Calculated properties

crystal	method	r_min(Zr–I), centre to ligand [Å]	largest Zr-I separation between central Zr and a ligand I [Å]	IAO charge on the central Zr [e]	Bader charge of the central Zr atom [e]	internuclear distance between the central atoms [Å]
gaseous [ZrI4]2	PBE0-D3(BJ)	2.688	3.205	0.76	2.00	3.795